Crystal & Space group & Case & Theory & Remark & Band-gap energy calculated with the Perdew–Burke–Ernzerhof functional [eV] \\
\hline
K₂AgF₆ & C2/m & compare: mixture & DFT (PBE) & - & 0.41 \\
Pb(OH)₄ & Fdd2 & compare: mixture & DFT (PBE) & - & 0.58 \\
IrTeBr & P6₃mc & compare: mixture & DFT (PBE) & - & 1.46 \\
CsAc₂CuSe₄ & Cmcm & compare: mixture & DFT (PBE) & - & 1.18 \\
SmBi3 & Pm-3m & compare: mixture & DFT (PBE) & 4f levels left out & 0.00 \\
NaCuS & P4/nmm & compare: mixture & DFT (PBE) & - & 0.31 \\
KAuO2 & Immm & compare: structure & DFT (PBE) & - & 1.43 \\
ZrCuZn & Imma & compare: structure & DFT (PBE) & - & 0.00 \\